formula, system, theory, remark, result
β-Si₃N₄(0001) surface terminated with 6.0 OH nm⁻² and 6.0 NH nm⁻², "reaction O-H* + HfCp2Cl2 → O-Hf(C5H5)2Cl* + HCl (HfCp2Cl2 = dichlorobis(cyclopentadienyl)hafnium), cell footprint 1.50 nm², gas pressure set to 10 Pa", transition-state theory on rev-vdW-DF2//r2SCAN+rVV10, not checked against measurements; the slab has a lower form, "E_a for desorption of the gaseous product (Arrhenius, 250 °C) 0.27 eV; log10 k_des (k_des in s⁻¹) for the gaseous product at 250 °C 12.5"
a-Al₂O₃ with a surface OH coverage of 7.2 per nm², "reaction [C2H5O]* + Hf(NMe2)4 → NMe2* + [C2H5O]Hf(NMe2)3 (Hf(NMe2)4 = tetrakis(dimethylamido)hafnium) at a full inhibitor layer of ethanol (bound by EtOH + OH* → C2H5O* + H2O; 5.4 per nm²), cell footprint 1.11 nm², gas pressure set to 10 Pa", transition-state theory on r2SCAN+rVV10, not checked against measurements; in the adsorbed product the ligand only bridges to the surface; one patch of a glass that a learned potential made; the separated products may be too high; the slab has a lower form; with estimated vibrations, "E_a for desorption of the gaseous product (Arrhenius, 250 °C) 1.04 eV; base-10 logarithm of the Arrhenius A factor for release of the gaseous product from the surface, in s⁻¹, at 250 °C 21.4; log10 k_des (k_des in s⁻¹) for the gaseous product at 250 °C 11.4"
a-SiO₂ with a surface OH coverage of 4.1 per nm², "reaction O-H* + Ru(dmpd)2 → O-Ru(dmpd)* + Hdmpd (Ru(dmpd)2 = bis(2,4-dimethylpentadienyl)ruthenium), cell footprint 1.45 nm², gas pressure set to 10 Pa", transition-state theory on HSE06-D3(BJ)//r2SCAN+rVV10, not checked against measurements; one patch of a glass that a learned potential made; the slab has a lower form, "E_a for desorption of the gaseous product (Arrhenius, 250 °C) 1.28 eV; log10 k_des (k_des in s⁻¹) for the gaseous product at 250 °C 7.3"
amorphous HfO2 with 6.7 OH per nm², "reaction [C6H13S]* + HfCl4 → Cl* + [C6H13S]HfCl3 at a full inhibitor layer of hexanethiol (bound by HexSH + OH* → C6H13S* + H2O; 4.2 per nm²), 1.19 nm² cell, gas at 10 Pa", transition-state theory on optB88-vdW//r2SCAN+rVV10, not checked against measurements; in the adsorbed product the ligand only bridges to the surface; one patch of a glass that a learned potential made; other bonds change too; the separated products may be too high; with estimated vibrations, "E_a for desorption of the gaseous product (Arrhenius, 250 °C) 1.15 eV; log10 k_des (k_des in s⁻¹) for the gaseous product at 250 °C 9.5"
amorphous TiO2 with 4.1 OH per nm², "reaction C4H12NOSi* + H2O → C4H13NOSi + OH* at a full inhibitor layer of bis(dimethylamino)dimethylsilane (bound by SiMe2(NMe2)2 + H* → SiC4H12N* + C2H7N; 2.0 per nm²), 1.46 nm² cell, gas at 10 Pa", transition-state theory on optB88-vdW//r2SCAN+rVV10, r2SCAN+rVV10 missed its lab check on layers' densities and losses; one patch of a glass that a learned potential made, "E_a for desorption of the gaseous product (Arrhenius, 250 °C) 1.54 eV; log10 k_des (k_des in s⁻¹) for the gaseous product at 250 °C 5.6"
a-Ta₂O₅ with a surface OH coverage of 4.7 per nm², "reaction C5H13O3Si* + H* → C5H14O3Si at a full inhibitor layer of trimethoxy(propyl)silane (bound by Si(nPr)(OMe)3 + H* → SiC5H13O2* + CH4O; 1.6 per nm²), 1.27 nm² of surface per supercell", transition-state theory on rev-vdW-DF2//r2SCAN+rVV10, r2SCAN+rVV10 missed its lab check on layers' densities and losses; one patch of a glass that a learned potential made; other bonds change too; the slab has a lower form, "E_a for desorption of the gaseous product (Arrhenius, 250 °C) 1.47 eV; log10 k_des (k_des in s⁻¹) for the gaseous product at 250 °C 7.0"
clean (100)-oriented TiN surface, "reaction [C6H6N]* + WCl5 → Cl* + [C6H6N]WCl4 at a full inhibitor layer of aniline (bound by aniline → C6H6N* + ½ H2; 4.5 per nm²), cell footprint 1.78 nm², gas pressure set to 10 Pa", transition-state theory on r2SCAN+rVV10, not checked against measurements; in the adsorbed product the ligand only bridges to the surface; the separated products may be too high; with estimated vibrations, "E_a for desorption of the gaseous product (Arrhenius, 400 °C) 1.19 eV; base-10 logarithm of the Arrhenius A factor for release of the gaseous product from the surface, in s⁻¹, at 400 °C 19.8; log10 k_des (k_des in s⁻¹) for the gaseous product at 400 °C 10.9"
OH/4H-SiC(0001) (one OH on every first-layer Si), "reaction O-H* + MoO2Cl2 → O-MoO2Cl* + HCl, cell footprint 0.98 nm², gas pressure set to 10 Pa", transition-state theory on optB88-vdW//r2SCAN+rVV10, not checked against measurements; on the hexagonally stacked one of this polytype's two terraces, "E_a for desorption of the gaseous product (Arrhenius, 250 °C) 0.28 eV; log10 k_des (k_des in s⁻¹) for the gaseous product at 250 °C 11.7"
wurtzite CoO(0001) with 5.7 bridging OH per nm² (a model of cobalt's native oxide), "reaction C6H6N* + H* → aniline at a full inhibitor layer of aniline (bound by aniline + OH* → C6H6N* + H2O; 3.6 per nm²), 1.40 nm² cell", transition-state theory on rev-vdW-DF2//r2SCAN+rVV10, r2SCAN+rVV10 missed its lab check on layers' densities and losses; other bonds change too; this method nearly closes the oxide's gap, "E_a for desorption of the gaseous product (Arrhenius, 250 °C) 0.84 eV; log10 k_des (k_des in s⁻¹) for the gaseous product at 250 °C 10.1"